Crystal & Symmetry & System & Theory & Remark & Defect formation enthalpy ΔH$_f$ [eV] \\
\hline
Al$_8$Ge & I4/mmm & neutral vacant Al site (next to 11 Al and 1 Ge), Ge-rich case, periodic cell with 27 atoms & GGA-PBEsol & doubtful & 0.60 \\
RuCoGaSi & F-43m & neutral Ru-on-Co antisite, 32-atom cell, from the pure elements & mBEEF & doubtful: it includes the strain energy of another functional's geometry & -0.96 \\
KBiSTe & R3m & neutral Bi-on-S antisite, 28-atom cell, from the pure elements & PET-OMat-S (machine-learned potential) & - & 2.25 \\
Gd$_2$Si$_2$O$_7$ & P2$_1$/c & neutral vacant O site (site 4 of 4), 44-atom simulation cell, with respect to the elemental phases & SevenNet-l3i5 (machine-learned potential) & - & 5.95 \\
PtNi$_2$Sn$_4$ & R-3m & neutral Sn self-interstitial, 28-atom simulation cell, with respect to the elemental phases & r²SCAN & - & 2.56 \\
Sc$_3$AsTe$_2$ & C2/c & neutral Te antisite on the Sc site (site 2 of 2), 36-atom simulation cell, with respect to the elemental phases & PET-OMAD-S (machine-learned potential) & - & 3.43 \\
MgRhCo$_2$C & P4/mmm & neutral vacant Rh site, 30-atom simulation cell, with respect to the elemental phases & r²SCAN & doubtful & 1.39 \\
ScCuIn & P6$_3$/mmc & neutral Sc self-interstitial, 36-atom simulation cell, with respect to the elemental phases & r²SCAN & - & 1.34 \\
WMo$_3$Ge$_5$Si$_3$ & P4mm & neutral vacant W site, 48-atom simulation cell, with respect to the elemental phases & PET-OMat-S (machine-learned potential) & - & 2.64 \\
In5Bi & R32 & neutral In vacancy (next to 3 Bi and 9 In), 24-atom cell, In-rich & HSE & doubtful: it includes the strain energy of another functional's geometry & 0.21 \\
Ba$_2$Ag$_4$SnGe$_3$ & P-4m2 & neutral vacant Ag site (site 2 of 3), 40-atom simulation cell, with respect to the elemental phases & r²SCAN & - & 1.13 \\
InAl$_5$As$_6$ & R3 & neutral In antisite on the Al site (site 3 of 3), 24-atom simulation cell, with respect to the elemental phases & HSE & doubtful: it includes the strain energy of another functional's geometry & 0.71 \\